Calculated properties

pristine iridium (111) substrate, C atom (in C14H17Ru; bonded to H, 2 C and Ru, and to Ir of the surface) of the adsorbed product of the step Ru(EtCp)2 → C14H17Ru* + H* (Ru(EtCp)2 dissociates at a C-H bond of an ethyl's CH3), areal coverage of 0.98 per square nanometer by RPBE ΔSCF on r²SCAN+rVV10 geometries (remark: not checked against measurements; the product may have lower forms) -> core-level C 1s binding-energy shift (relative to C bonded to H, 2 C and Ru in gaseous Ru(EtCp)2, the lower in binding energy of 2 such, after adding the adsorbate-free surface's work function) 0.21 eV
bare amorphous HfO2, C atom (in C2H5S; bonded to 3 H and C) of reacted EtSH (split into C2H5S (on Hf) and H (on O)), coverage 0.84 per nm² by PBEsol ΔSCF on r²SCAN+rVV10 geometries (remark: not checked against measurements; one small patch, and a learned potential made the glass; other products may be lower) -> core-level C 1s binding-energy shift (relative to C bonded to 3 H and C in gaseous EtSH) -1.17 eV
a-InGaZnO$_4$ (6.9 OH/nm²), C atom (in C4H13N2OTi; bonded to 3 H and N; one of 4 alike) of the adsorbed product of the step O-Ti(NMe2)3* + H2O → O-Ti(NMe2)2(OH)* + HNMe2 (earlier: Ti(NMe2)4 binds at O-H and loses NMe2 as HNMe2), areal coverage of 0.86 per square nanometer by r²SCAN ΔSCF on r²SCAN+rVV10 geometries (remark: not checked against measurements; one small patch, and a learned potential made the glass; the surface is metastable, as it has a lower form; the product may have lower forms) -> core-level C 1s binding-energy shift (relative to C bonded to 3 H and N in gaseous Ti(NMe2)4, a mean over 8 such atoms) -0.34 eV, initial-state part of the C 1s shift (relative to C bonded to 3 H and N in gaseous Ti(NMe2)4, a mean over 8 such atoms) 0.37 eV, final-state (screening) part of the C 1s shift (relative to C bonded to 3 H and N in gaseous Ti(NMe2)4, a mean over 8 such atoms) -0.71 eV
surface-hydroxylated anatase TiO$_2$(001) (4.7 OH_t/nm²), C atom (bonded to 2 H and 2 C; one of 2 alike) of intact adsorbed BuNH2, areal coverage of 0.78 per square nanometer by PBEsol ΔSCF on r²SCAN+rVV10 geometries (remark: not checked against measurements; the real surface's full reconstruction is left out; at best metastable, as a reacted form is lower) -> core-level C 1s binding-energy shift (relative to C bonded to 2 H and 2 C in gaseous BuNH2, a mean over 2 such atoms) -0.10 eV
pristine GaAs (110) facet, C atom (bonded to 3 H and C; one of 2 alike) of intact adsorbed AlMe2(OiPr), areal coverage of 0.74 per square nanometer by r²SCAN ΔSCF on r²SCAN+rVV10 geometries (remark: not checked against measurements) -> core-level C 1s binding-energy shift (relative to C bonded to 3 H and C in gaseous AlMe2(OiPr)) -0.71 eV, initial-state part of the C 1s shift (relative to C bonded to 3 H and C in gaseous AlMe2(OiPr)) 0.74 eV, final-state (screening) part of the C 1s shift (relative to C bonded to 3 H and C in gaseous AlMe2(OiPr)) -1.45 eV
bare h-La$_2$O$_3$(0001), C atom (in C5H7O2; bonded to 3 H and C; one of 2 alike) of reacted acetylacetone (enol) (split into C5H7O2 (on La) and H (on O)), areal coverage of 0.83 per square nanometer by r²SCAN ΔSCF on r²SCAN+rVV10 geometries (remark: not checked against measurements; other products may be lower; a little less sure, as it converged slowly) -> core-level C 1s binding-energy shift (relative to C bonded to 3 H and C in gaseous Hacac, a mean over 2 such atoms) -1.12 eV, final-state (screening) part of the C 1s shift (relative to C bonded to 3 H and C in gaseous Hacac, a mean over 2 such atoms) -1.18 eV
bare (0001) β-Si$_3$N$_4$, C atom (in CF2; bonded to 2 F, and to N of the surface) of reacted CF4 (split into CF2 (on N) and 2 × F (on Si)), areal coverage of 0.67 per square nanometer by HSE06 ΔSCF on r²SCAN+rVV10 geometries (remark: not checked against measurements; the surface is metastable, as it has a lower form; other products may be lower; less sure, as electrons probably drifted into a level that the hole pulls down) -> core-level C 1s binding-energy shift (relative to C bonded to 4 F in gaseous CF4) -5.41 eV
hydroxylated monoclinic ZrO2(-111), with 4.5 bridging OH per nm², C atom (in C5HF6O2; bonded to O and 2 C; one of 2 alike) of reacted hexafluoroacetylacetone (enol) (split into C5HF6O2 (on Zr) and H (on O)), coverage 0.75 per nm² by HSE06 ΔSCF on r²SCAN+rVV10 geometries (remark: not checked against measurements; other products may be lower; less sure, as electrons probably drifted into a level that the hole pulls down) -> core-level C 1s binding-energy shift (relative to C bonded to O and 2 C in gaseous Hhfac, a mean over 2 such atoms) -1.58 eV
a-Ta$_2$O$_5$ (4.7 OH/nm²), C atom (in C3H7AlO; bonded to 3 H and C; 1.6 Å above the adsorbate-free surface's top heavy atom) of the adsorbed product of the step O-H* + O-AlMe(OiPr)* → (O)2Al(OiPr)* + CH4 (earlier: AlMe2(OiPr) monomer binds at O-H and loses Me as CH4), areal coverage of 0.79 per square nanometer by r²SCAN ΔSCF on r²SCAN+rVV10 geometries (remark: not checked against measurements; one small patch, and a learned potential made the glass; the surface is metastable, as it has a lower form; the product may have lower forms) -> core-level C 1s binding-energy shift (relative to C bonded to 3 H and C in gaseous AlMe2(OiPr)) -0.57 eV, initial-state part of the C 1s shift (relative to C bonded to 3 H and C in gaseous AlMe2(OiPr)) 0.29 eV, final-state (screening) part of the C 1s shift (relative to C bonded to 3 H and C in gaseous AlMe2(OiPr)) -0.86 eV
bare (111) slab of bixbyite-phase In$_2$O$_3$, C atom (bonded to H and 2 C; one of 3 alike) of intact adsorbed pyridine, areal coverage of 0.56 per square nanometer by PBEsol ΔSCF on r²SCAN+rVV10 geometries (remark: not checked against measurements) -> core-level C 1s binding-energy shift (relative to C bonded to H and 2 C in gaseous pyridine, a mean over 3 such atoms) -0.09 eV
pristine rhodium (111) substrate, C atom (in CH3Al; bonded to 3 H and Al) of the adsorbed product of the step AlMe2* → AlMe* + Me* (earlier: AlMe3 monomer dissociates at its bond to Me), areal coverage of 1.01 per square nanometer by RPBE ΔSCF on r²SCAN+rVV10 geometries (remark: not checked against measurements; the product may have lower forms) -> core-level C 1s binding-energy shift (relative to C bonded to 3 H and Al in gaseous AlMe3, after adding the adsorbate-free surface's work function) -0.88 eV
amorphous SiO$_2$ slab with 2.1 –OSiMe3/nm² and 2.1 OH/nm² on its surface, C atom (in C4H8O; bonded to 2 H and 2 C; one of 2 alike) of reacted butanal (turned into C5H11O (with CH3 from the slab, on Si)), areal coverage of 0.69 per square nanometer by PBEsol ΔSCF on r²SCAN+rVV10 geometries (remark: not checked against measurements; one small patch, and a learned potential made the glass; the surface is metastable, as it has a lower form; other products may be lower) -> core-level C 1s binding-energy shift (relative to C bonded to 2 H and 2 C in gaseous butanal, a mean over 2 such atoms) -1.75 eV
ruthenium (0001) bearing a complete H adlayer in the fcc positions, C atom (bonded to 3 H and C; one of 3 alike) of intact adsorbed (3-aminopropyl)triethoxysilane, areal coverage of 0.63 per square nanometer by RPBE ΔSCF on r²SCAN+rVV10 geometries (remark: not checked against measurements; at best metastable, as a reacted form is lower) -> core-level C 1s binding-energy shift (relative to C bonded to 3 H and C in gaseous APTES, after adding the adsorbate-free surface's work function) -0.53 eV
pristine tantalum (110) substrate, C atom (in C14H17Ru; bonded to H and 2 C, and to 2 Ta of the surface) of reacted Ru(EtCp)2 (split into C14H17Ru (on Ta) and H (on Ta)), areal coverage of 0.81 per square nanometer by r²SCAN ΔSCF on r²SCAN+rVV10 geometries (remark: not checked against measurements; other products may be lower) -> core-level C 1s binding-energy shift (relative to C bonded to H, 2 C and Ru in gaseous Ru(EtCp)2, the lower in binding energy of 2 such, after adding the adsorbate-free surface's work function) -0.55 eV, initial-state part of the C 1s shift (relative to C bonded to H, 2 C and Ru in gaseous Ru(EtCp)2, the lower in binding energy of 2 such, after adding the adsorbate-free surface's work function) 2.05 eV, final-state (screening) part of the C 1s shift (relative to C bonded to H, 2 C and Ru in gaseous Ru(EtCp)2, the lower in binding energy of 2 such, after adding the adsorbate-free surface's work function) -2.60 eV
4H-SiC (P6$_3$mc), Rh$_{Si}$ defect, 4H polytype, charge +1, on the Si site with 4 C at 1.89 to 1.90 Å, atom: C with 3 Si at 1.90 Å and 1 Rh at 1.97 Å, 2.0 Å from the defect by HSE06 ΔSCF on r²SCAN geometries (remark: such values missed their lab check) -> core-level C 1s binding-energy shift (relative to the same site in the perfect crystal) 1.00 eV, core-level C 1s binding-energy shift (relative to the mean over C's sites in the perfect crystal) 1.02 eV
Si(100)-(2×1), with one OH and one H on each dimer, and every OH on the same side of the row, C atom (in CH2O; bonded to 2 H and O, and to Si of the surface) of reacted HCHO (inserted into a surface Si-Si bond), coverage 0.85 per nm² by PBEsol ΔSCF on r²SCAN+rVV10 geometries (remark: not checked against measurements; the surface is metastable, as it has a lower form; other products may be lower) -> core-level C 1s binding-energy shift (relative to C bonded to 2 H and O in gaseous HCHO) -4.43 eV